Simulation summary

| Formula | System | Functional | Remark | Result |
|---|---|---|---|---|
| the reaction Si2H6* → SiH3SiH2* + H* on Mo(110) precovered with 3.6 Br per nm² | 1.12 nm² cell | rev-vdW-DF2 | a reactant or product has no intact minimum; further bonds break past the saddle | Si-H bond length in the transition state (breaking bond) 2.06 Å; transition-state imaginary-mode wavenumber with immobile slab atoms, sign dropped 501 cm⁻¹; transition-state net Bader charge of the adsorbate -1.03 e |
| H transfer from adsorbed SiH2I to the Ni/Si-terminated NiSi(010) surface (unit cell with b < a < c) to give SiHI* and H* | - | rev-vdW-DF2 | the barrier may be too low, as DFT didn't follow the whole path | Si-H bond length in the transition state (breaking bond) 2.13 Å; transition-state imaginary-mode wavenumber with immobile slab atoms, sign dropped 550 cm⁻¹; transition-state net Bader charge of the adsorbate -0.12 e; zero-point energy correction to the forward activation energy -0.08 eV |
| reaction SiHCl2* → SiCl2* + H* on Si-terminated ZrSi2(021) (axes c < a < b) | - | rev-vdW-DF2 | the barrier may be too low, as DFT didn't follow the whole path | Si-H bond length in the transition state (breaking bond) 2.02 Å; transition-state imaginary-mode wavenumber with immobile slab atoms, sign dropped 597 cm⁻¹; transition-state net Bader charge of the adsorbate -0.71 e; zero-point energy correction to the forward activation energy -0.10 eV |
| surface decomposition of SiH2I* to SiHI* + H* on the Si termination of tetragonal-phase MoSi2(112) | - | rev-vdW-DF2 | - | Si-H bond length in the transition state (breaking bond) 1.85 Å; transition-state imaginary-mode wavenumber with immobile slab atoms, sign dropped 332 cm⁻¹; transition-state net Bader charge of the adsorbate -0.27 e; zero-point energy correction to the forward activation energy -0.08 eV |
| SiH2CH2CHCH2(a) → SiHCH2CHCH2(a) + H(a) on the Si-terminated (111) face of NiSi2 | - | rev-vdW-DF2 | the saddle is mainly another motion than the bond's breaking | Si-H bond length in the transition state (breaking bond) 1.52 Å; transition-state imaginary-mode wavenumber with immobile slab atoms, sign dropped 97 cm⁻¹; transition-state net Bader charge of the adsorbate -1.04 e; zero-point energy correction to the forward activation energy -0.03 eV |
| bond-breaking step that turns adsorbed SiH2CH2CHCH2 into adsorbed SiHCH2CHCH2 plus hydrogen adatom on Co/Si-terminated CoSi2(110) | - | rev-vdW-DF2 | - | Si-H bond length in the transition state (breaking bond) 2.41 Å; transition-state imaginary-mode wavenumber with immobile slab atoms, sign dropped 414 cm⁻¹; transition-state net Bader charge of the adsorbate -1.12 e; zero-point energy correction to the forward activation energy -0.08 eV |
| reaction Si3H8* + Br* → SiH3SiH2SiH2* + HBr* on Si-terminated C54-TiSi2(111) | - | rev-vdW-DF2 | - | Si-H bond length in the transition state (breaking bond) 1.83 Å; H-Br bond length in the transition state (forming bond) 1.72 Å; transition-state imaginary-mode wavenumber with immobile slab atoms, sign dropped 564 cm⁻¹; transition-state net Bader charge of the adsorbate -0.56 e; zero-point energy correction to the forward activation energy -0.07 eV |
| the reaction SiHCl* → SiCl* + H* on Ru(0001) | - | rev-vdW-DF2 | - | Si-H bond length in the transition state (breaking bond) 2.19 Å; transition-state imaginary-mode wavenumber with immobile slab atoms, sign dropped 270 cm⁻¹; transition-state net Bader charge of the adsorbate 0.28 e |
| Si2H6(a) → SiH3SiH2(a) + H(a) on the Si-terminated (10-12) face of NbSi2 | - | rev-vdW-DF2 | it probably has a faster way to split | Si-H bond length in the transition state (breaking bond) 1.92 Å; transition-state imaginary-mode wavenumber with immobile slab atoms, sign dropped 317 cm⁻¹; transition-state net Bader charge of the adsorbate -0.55 e; zero-point energy correction to the forward activation energy -0.04 eV |
| Si2H6* + I* → SiH3SiH2* + HI* on the Si-terminated HfSi(210) surface (b < c < a) | - | rev-vdW-DF2 | - | Si-H bond length in the transition state (breaking bond) 2.55 Å; H-I bond length in the transition state (forming bond) 1.68 Å; transition-state imaginary-mode wavenumber with immobile slab atoms, sign dropped 266 cm⁻¹; transition-state net Bader charge of the adsorbate -0.67 e; zero-point energy correction to the forward activation energy -0.09 eV |
| SiHF* -> SiF* + H* on δ-Ni2Si(100) with Ni termination, in the b < a < c setting | - | rev-vdW-DF2 | - | Si-H bond length in the transition state (breaking bond) 2.19 Å; transition-state imaginary-mode wavenumber with immobile slab atoms, sign dropped 527 cm⁻¹; transition-state net Bader charge of the adsorbate 0.28 e; zero-point energy correction to the forward activation energy -0.06 eV |
| SiH3(ads) → SiH2(ads) + H(ads) on the Cu(111) surface | - | rev-vdW-DF2 | - | Si-H bond length in the transition state (breaking bond) 2.16 Å; transition-state imaginary-mode wavenumber with immobile slab atoms, sign dropped 585 cm⁻¹; transition-state net Bader charge of the adsorbate -0.05 e; zero-point energy correction to the forward activation energy -0.08 eV |
| elementary step SiH4(ads) + F(ads) → SiH3(ads) + HF(ads) on the Si-terminated (110) surface of Mo3Si | - | rev-vdW-DF2 | - | Si-H bond length in the transition state (breaking bond) 2.21 Å; H-F bond length in the transition state (forming bond) 1.13 Å; transition-state imaginary-mode wavenumber with immobile slab atoms, sign dropped 627 cm⁻¹; transition-state net Bader charge of the adsorbate -0.66 e; zero-point energy correction to the forward activation energy -0.10 eV |